Computed values

Task: estimate the PET-MAD-S 1.6 (machine-learned potential) result for orthorhombic Pb5Sn2S7 (Immm) (remark: without LO-TO splitting).
Answer: highest-frequency Γ mode without LO–TO splitting 239 cm⁻¹

Q: What does MACE-MPA-0 (machine-learned potential) give for tetragonal FeNiAl2 (P4/mmm) (remark: without LO-TO splitting)?
A: The highest-frequency Γ mode without LO–TO splitting is 339 cm⁻¹.